Computed values

clean iridium (111) surface, ordered monolayer of the thiol C6HF5S (R-SH → RS* + ½ H2, R = pentafluorophenyl), 3.14 molecules per square nanometre, with 2 in the computational cell
functional: optB88-vdW on rev-vdW-DF2 geometries
remark: this kind of calculation missed its lab check; such changes were mostly too negative; noisy by about 0.05 eV; a ring has leant over, and binds through its carbons
work function shift relative to the uncoated surface: -0.33 eV

clean platinum (111) surface, ordered monolayer of the phosphonic acid C6H6F9O3P (R-PO(OH)2 → RPO3H* + ½ H2, R = 1H,1H,2H,2H-perfluorohexyl), 2.5 molecules per square nanometre, with 1 in the computational cell
functional: r2SCAN+rVV10 on rev-vdW-DF2 geometries
remark: this kind of calculation missed its lab check; such changes were mostly too negative
work function shift relative to the uncoated surface: -0.18 eV

Si(111), with one OH on each top Si atom, ordered monolayer of the aminosilane C8H21NSi (O-H* + R-SiMe2(NMe2) → O-SiMe2R* + HNMe2, R = butyl), 2.23 molecules per square nanometre, with 2 in the computational cell
functional: BEEF-vdW on rev-vdW-DF2 geometries
remark: this kind of calculation missed its lab check; such changes were mostly too negative
work function shift ΔΦ on coating (vacuum-level step, excluding band bending): -0.17 eV

uncoated GaN(10-10) substrate, ordered monolayer of the phosphonic acid C12H27O3P (R-PO(OH)2 → RPO3H* + H*, R = dodecyl, H* on a surface anion), 3.04 molecules per square nanometre, with 1 in the computational cell
functional: rev-vdW-DF2
remark: this kind of calculation missed its lab check; such changes were mostly too negative; protons moved, so the layer isn't quite the equation's product
work function shift ΔΦ on coating (vacuum-level step, excluding band bending): 0.47 eV

clean silver (111) surface, ordered monolayer of the phosphonic acid C6H7O3P (R-PO(OH)2 → RPO3* + H2, R = phenyl), 3.47 molecules per square nanometre, with 1 in the computational cell
functional: rev-vdW-DF2
remark: this kind of calculation missed its lab check; such changes were mostly too negative
work function shift relative to the uncoated surface: -0.03 eV

clean ruthenium (0001) surface, ordered monolayer of the phosphonic acid C7H9O3P (R-PO(OH)2 → RPO3H* + ½ H2, R = benzyl), 3.17 molecules per square nanometre, with 1 in the computational cell
functional: rev-vdW-DF2
remark: this kind of calculation missed its lab check; such changes were mostly too negative
work function shift relative to the uncoated surface: -1.97 eV

bare tetragonal SrTiO3(001), SrO-ended, ordered monolayer of the alcohol C12H26O (R-OH → RO* + H*, R = dodecyl, H* on a surface anion), 3.3 molecules per square nanometre, with 1 in the computational cell
functional: optB88-vdW on rev-vdW-DF2 geometries
remark: this kind of calculation missed its lab check; such changes were mostly too negative
work function shift ΔΦ on coating (vacuum-level step, excluding band bending): 1.25 eV

clean aluminum (111) surface, ordered monolayer of the phosphonic acid C4H11O3P (R-PO(OH)2 → RPO3H* + ½ H2, R = butyl), 4.15 molecules per square nanometre, with 2 in the computational cell
functional: r2SCAN+rVV10 on rev-vdW-DF2 geometries
remark: this kind of calculation missed its lab check; such changes were mostly too negative; a thicker slab binds a little more weakly
work function shift relative to the uncoated surface: -1.88 eV